crystal; symmetry; case; method; distance from the Ru atom to its nearest neighbour, S (charge +1) [Å]; displacement of the Ru atom from the lattice site (charge +1) [Å]; distance from the Ru atom to its nearest neighbour, S (charge 0) [Å]; displacement of the Ru atom from the lattice site (charge 0) [Å]; distance from the Ru atom to its nearest neighbour, S (charge -1) [Å]; displacement of the Ru atom from the lattice site (charge -1) [Å]
1T-hafnium disulfide; P-3m1; Ru substitutional on Hf (RuHf); DD-RSH-CAM; 2.37; 0.06; 2.38; 0.02; 2.44; 0.00